compound  symmetry  case  functional  remark  result
LaZn₃Pt₂  P6/mmm, hexagonal  -  DFT-PBEsol  -  density of states within about 0.4 eV of the Fermi level 0.469 states/eV per atom; energy of mixing from LaZn5 and LaPt5 in the P6/mmm structure -219.2 meV/atom
Y4AgHg2In  R-3m  (11-20) surface, 5.2 Å film  DFT-PBEsol  -  work function 3.49 eV
In₄Al₂PSb₅  P3m1, trigonal  neutral P_In (site 3 of 4), vs. pure elements, 36 atoms/cell  revTPSS  doubtful: it includes the strain energy of another functional's geometry  defect formation energy 1.38 eV
Sn₂H  -  isolated sheet  DFT-PBE  -  ionization potential 4.58 eV
LiPtF₆  R-3, rhombohedral  Ge_Pt, sublattice concentration 1/4  SevenNet-l3i5 (machine-learned potential)  -  substitution energy -4.76 eV
TaNbCo₆  Fm-3m, cubic  neutral Ta_Co, cell size N_atoms = 32  DFT-PBEsol  -  mean outward shift of the defect site's first shell of neighbours 0.066 Å; largest shift of a host atom 0.144 Å
Sn₃S₅Se  R3, rhombohedral  -  PET-OMat-S+D3(BJ) (machine-learned potential)  -  energy of formation -0.52 eV per atom
Mg₄S₃Te  Pm, monoclinic  -  DFT-PBEsol  -  mean electron mass 0.23 electron masses